compound & case & theory & remark & result \\
\hline
As vacancy with added F near the Al2O3/As-terminated GaAs(001) interface & depth 0.7 Å in the GaAs, upper As-terminated (001) face against Al2O3, interface 1 & HISS & one site in one model; includes a wider rearrangement of the stack; the defect moves or rebonds away from this site; its depth differs with its charge; not checked against measurements & passivation reaction energy (negative if exothermic) exchanging atoms with F2 molecules (Fermi level at mid-gap of GaAs) -5.80 eV; passivation reaction energy (negative if exothermic) from HF, releasing 1/2 H2 (Fermi level at mid-gap of GaAs) -2.76 eV \\
N dangling bond (back-bonded to two Ga and one Al) with added F near the Al2O3/Al0.25Ga0.75N(0001) interface & depth 1.3 Å in the Al0.25Ga0.75N, N-polar (000-1) face against Al2O3, interface 2 & hybrid DFT (HSE06) & one site in one model; the site was built around H, so may be tight; a lower structure may be missing; the passivant doesn't stay bonded at the defect; the defect moves or rebonds away from this site; not checked against measurements & passivation reaction energy (negative if exothermic) exchanging atoms with F2 molecules (Fermi level at mid-gap of Al0.25Ga0.75N) -1.79 eV; passivation reaction energy (negative if exothermic) from HF, releasing 1/2 H2 (Fermi level at mid-gap of Al0.25Ga0.75N) 1.12 eV \\